According to r2SCAN+rVV10, CsGaCl3 (P-1) has an average Bader volume per Cs atom of 37.6 Å³, an average Bader volume per Ga atom of 15.5 Å³ and an average Bader volume per Cl atom of 33.9 Å³.

At the r2SCAN meta-GGA level, hexagonal Hf3Zr3GeSb2 (P-62m, No. 189) shows an average Bader volume per Hf atom of 18.0 Å³, an average Bader volume per Zr atom of 17.8 Å³, an average Bader volume per Ge atom of 23.7 Å³ and an average Bader volume per Sb atom of 30.6 Å³.

According to HSE06 hybrid DFT, monoclinic Mg3FeO4 (P21/m, No. 11) has a computed min. direct gap of 2.89 eV.

At the r2SCAN meta-GGA level, Ba2Ga3Si (P-6m2) shows a worst-axis ρ0λ of 141 ×10⁻¹⁶ Ω m².

According to r2SCAN meta-GGA, orthorhombic Zr4IrPd (Cmmm, No. 65) has a mean Bader effective charge QB of Ir of -2.11 e and a mean Bader effective charge QB of Pd of -1.35 e.

According to r2SCAN+U, orthorhombic Fe5O4F8 (Cmmm, No. 65) has a net spin moment of 0.24 μ_B/atom.

According to r2SCAN meta-GGA, tetragonal SrCu2Se2 (I4/mmm, No. 139) has an energy above the convex hull of 87 meV per atom, an E_coh of 3.89 eV atom⁻¹ and a crystallographic density Dx of 6.15 g/cm^3.

According to r2SCAN+U, monoclinic ZnW2O6 (Cc, No. 9) has a 3d-projected electron count per Zn site in the occupied bands of 9.9, a centre of gravity of the occupied Zn 3d states with respect to the top of the valence band of -6.67 eV, a 5d-projected electron count per W site in the occupied bands of 3.2, a centre of gravity of the occupied W 5d states with respect to the top of the valence band of -5.40 eV, a 2p-projected electron count per O site in the occupied bands of 5.0 and a centre of gravity of the occupied O 2p states with respect to the top of the valence band of -4.92 eV.

According to r2SCAN + spin-orbit coupling, AgZnF5 (P-1) has a valence-band spin splitting Δv of 0.00 meV, a linear-in-k valence-band spin-splitting parameter of 0.00 eV Å, a conduction-electron spin splitting of 0.00 meV and a spin-splitting coefficient αCB of 0.00 eV Å.

At the r2SCAN meta-GGA level, MnAl (Pnma) shows a plasma energy ħω_p of 4.70 eV, a √⟨v_F²⟩ of 5.26 ×10⁵ m/s, an interconnect figure of merit ρλ of 14.0 ×10⁻¹⁶ Ω m², a minimum unscreened plasma frequency of 3.87 eV, a largest principal plasma frequency of 5.72 eV and a resistivity scaling figure of merit ρλ for the best axis of 9.12 ×10⁻¹⁶ Ω m².

According to r2SCAN meta-GGA, orthorhombic GdCoGe (Pnma, No. 62) has a mean Bader effective charge QB of Gd of 1.43 e, a mean Bader effective charge QB of Co of -0.42 e and a mean Bader effective charge QB of Ge of -1.01 e.

At the r2SCAN meta-GGA level, rhombohedral Ca2Pd3Cu (R-3m, No. 166) shows a bare conduction-electron plasma energy Ep of 4.29 eV, a minimum unscreened plasma energy over polarizations of 4.15 eV, a lowest plasmon frequency of 9.02 eV, a plasmonic quality factor −ε1/ε2 at 633 nm of 0.29, an opaque-surface solar absorptance α_sol of 40 % and a fraction of daylight transmitted by a 10-nm-thick film of 28 %.

According to r2SCAN meta-GGA, monoclinic MgGa2S4 (C2/c, No. 15) has a K/μ of 1.61, a longitudinal sound velocity of 5.07 km s⁻¹, a shear sound velocity of 2.95 km s⁻¹, an average sound velocity of 3.28 km s⁻¹, a T_Debye of 353 K and a minimum lattice thermal conductivity of 0.80 W/(m·K).

According to r2SCAN meta-GGA, cubic In2GeF6 (Fm-3m, No. 225) has a CBM effective mass of 0.55 m₀.

According to r2SCAN meta-GGA, HfNbZn2 (P4/mmm) has a bare conduction-electron plasma energy Ep of 4.84 eV, a minimum unscreened plasma energy over polarizations of 3.70 eV, a lowest plasmon frequency of 16.36 eV, an opaque-surface solar absorptance α_sol of 43 %, a fraction of daylight transmitted by a 10-nm-thick film of 28 % and a spectral width of the hyperbolic regime of 0.00 eV.

At the HSE06 hybrid DFT level, monoclinic Tl2MnBr5 (Cm, No. 8) shows a magnitude of the largest Mn magnetic moment within atomic spheres of 3.94 μ_B.